DFT results

[r2SCAN+rVV10] InGeSe₃ (P3̄1m, No. 162), neutral V_Ge, Ge-rich conditions: formation enthalpy = 2.22 eV
[HSE06] zinc-blende SiGe (F4̄3m, No. 216), Sb_Si-V_Ge complex, compositionally ordered alloy (remark: Sb_Si–v_Ge(+1) can rearrange into a lower defect; Sb_Si–v_Ge(0) can rearrange into a lower defect; Sb_Si–v_Ge can rearrange into a lower defect; at or just beyond a band edge in HSE06): (0/+) defect level above the top of the valence band = 0.00 eV, (0/+) defect level below the bottom of the conduction band = 1.09 eV
[r2SCAN] Fe3SnGe2 (P6/mmm), neutral Fe vacancy, Fe-rich: formation energy before geometry optimization = 0.89 eV, change in total magnetic moment = 2.8 μ_B
[r2SCAN with HSE06 band edges] Th2S5 (Pbcn), P on S's site, site 8d at 0.1 0.4 0.15, in the growth that favours it most: defect formation energy at the valence band maximum (q = +3) = 1.01 eV, defect formation energy at the valence band maximum (q = +2) = 1.58 eV, defect formation energy at the valence band maximum (q = 0) = 2.44 eV, defect formation energy at the valence band maximum (q = -1) = 2.97 eV
[r2SCAN+rVV10 with HSE06 band edges] LiNb₆Cl₁₉ (Pmma, No. 51), V_Nb, lattice site 4j, frac. coords. 0.19 0.5 0.28, grown under conditions where the defect forms most readily (remark: further charges may be stable): defect formation energy at the valence band maximum (q = 0) = 0.77 eV, defect formation energy at the valence band maximum (q = -1) = 1.86 eV, defect formation energy at the valence band maximum (q = -3) = 6.12 eV
[r2SCAN] (101̄0)-oriented Ru surface (P6₃/mmc, No. 194), Ru termination above 2 Ru: workfunction = 4.82 eV; vs expt.: Ru (hcp, P63/mmc): work function 5.14 eV (single crystal, (10-10) face)
[r2SCAN] Mo₂O₄(P₂O₇) (Pnma, No. 62), self-trapped electron: self-trapping energy E_ST = 0.78 eV, energy level below the conduction band minimum = 1.78 eV, energy cost of the lattice distortion = 1.00 eV, hopping barrier = 0.37 eV
[r2SCAN with HSE06 band edges] defect chalcopyrite ZnGa₂S₄, Al_Zn: number of singly occupied orbitals in the +1 charge state = 0.00, number of singly occupied orbitals in the 0 charge state = 1, number of singly occupied orbitals in the -1 charge state = 0.00
[r2SCAN] (111)-oriented LiNiH₃ surface (Pm3̄m, No. 221), half a layer of Ni termination above LiH₃: scalar surface stress ½ Tr f (positive if tensile) = 1.1 N/m
[HSE06] alpha-quartz SiO₂, Cuᵢ: (+/2+) defect level above the top of the valence band = 1.38 eV, (+/2+) defect level below the bottom of the conduction band = 6.41 eV
[r2SCAN] (111)-oriented TiFe₂Pt surface (P4/mmm, No. 123), TiFe₂Pt termination above TiFe₂Pt: outward displacement of the outermost Ti atoms relative to the slab centre = 0.10 angstrom, outward displacement of the outermost Fe atoms relative to the slab centre = -0.02 angstrom, outward displacement of the outermost Pt atoms relative to the slab centre = -0.01 angstrom
[r2SCAN] (100)-oriented Y₄Si₃ surface (I4̄3d, No. 220), half a layer of Y termination above Si: workfunction = 2.86 eV
[r2SCAN] (0001)-oriented Li₁₃Sn₅ surface (P3̄m1, No. 164), half a layer of Li termination above Li and Sn: scalar surface stress ½ Tr f (positive if tensile) = 0.0 N/m
[r2SCAN] ZnO, Li_Zn-S_O complex: lowest calculated energy vs. the NN pair (charge -1, separation 3.23 Å) = 0.02 eV, lowest calculated energy vs. the NN pair (charge -1, separation 3.79 Å) = 0.00 eV, lowest calculated energy vs. the NN pair (charge -1, separation 4.57 Å) = -0.02 eV
[HSE06] c-BN, V_B-Hᵢ complex (remark: shallow levels aren't counted): highest thermodynamically stable charge state = 1 e, minimum stable charge = -2 e
[r2SCAN with HSE06 band edges] xenotime TbPO₄, S_O (remark: further charges may be stable): 300 K emission peak width (FWHM) for capture of a CBM electron by the +2 charge state = 1.13 eV
[r2SCAN+rVV10] Y₂SnAt₂ (R3̄m, No. 166): E_exf per unit area = 14.4 meV/Å^2, exfoliation energy E_exf = 48 meV/atom, single-layer ionization energy (IE) = 4.15 eV
[r2SCAN+U] GdTi₀.₃₇₅V₀.₆₂₅O₃ (Pnma, No. 62), random alloy: average magnitude of the local Gd spin moment (atomic spheres) = 6.82 μ_B, average magnitude of the local V spin moment (atomic spheres) = 1.83 μ_B, average magnitude of the local Ti spin moment (atomic spheres) = 0.12 μ_B
[r2SCAN] tetragonal CeC2 (I4/mmm): closest C–C contact distance = 1.30 angstrom, distance between the nearest cerium and carbon atoms = 2.55 angstrom
[r2SCAN] Zr2PbC (P63/mmc), (10-10) surface, ending in Pb (out of Zr2Pb) over 2 Zr (out of Zr2Pb) and 2 C: scalar surface stress ½ Tr f (positive if tensile) = 1.7 N/m
[HSE06] (110)-oriented Na₂UTeO₇ surface (Ama2, No. 40), O termination above O and O, from the bulk band edges: electron affinity χ = 3.97 eV
[r2SCAN with HSE06 band edges] powellite (CaMoO₄), Caᵢ, in the growth limit that most favours this defect (remark: further charges may be stable): defect formation energy at the valence band maximum (q = +2) = -3.61 eV, defect formation energy at the valence band maximum (q = +1) = -0.16 eV, defect formation energy at the valence band maximum (q = 0) = 3.97 eV
[r2SCAN with HSE06 band edges] BaMo₄O₈(PO₄)₂ (I4̄2m, No. 121), Pr_Ba (remark: further charges may be stable; 4f levels left out): (0/+) defect level above the top of the valence band = 1.76 eV, (0/+) defect level below the bottom of the conduction band = 1.45 eV
[r2SCAN] (311̄)-oriented Y₂Mg₃Ag₂ surface (C2/m, No. 12), Ag termination above Y: workfunction = 3.61 eV
[HSE06] alpha-NaFeO2-type KBiS₂, Sᵢ (remark: further charges may be stable): (2+/4+) defect level above the top of the valence band = 0.40 eV, (2+/4+) defect level below the bottom of the conduction band = 1.74 eV, (0/2+) defect level above the top of the valence band = 0.86 eV, (0/2+) defect level below the bottom of the conduction band = 1.28 eV
[HSE06] Pb₂(SO₄)F₂ (C2/c, No. 15), V_F (remark: further charges may be stable): (-/+) defect level above the top of the valence band = 3.39 eV, (-/+) defect level below the bottom of the conduction band = 1.66 eV
[r2SCAN+U] NiTaSbO6 (P42/mnm), random alloy: average magnitude of the local Ni spin moment (atomic spheres) = 1.71 μ_B
[r2SCAN] (100)-oriented B-type Y₂O₃ surface, half a layer of O termination above YO, from the bulk band edges: valence band maximum below the vacuum level = 6.49 eV
[HSE06] MnGa2F6 (C2/c), (110) surface, ending in F over Ga and F, from the bulk band edges: electron affinity χ = 3.35 eV
[r2SCAN] MnCoP (Pnma, No. 62): distance between the nearest cobalt and phosphorus atoms = 2.18 angstrom, distance between the nearest manganese and phosphorus atoms = 2.42 angstrom
[r2SCAN] Sr₃FeRhO₇ (I4mm, No. 107): mean atomic volume = 12.7 Å³ per atom
[HSE06] (010)-oriented ScNbCo₂Bi₂ surface (Pmn2₁, No. 31), ScBi termination above Co, from the bulk band edges: electron affinity χ = 2.98 eV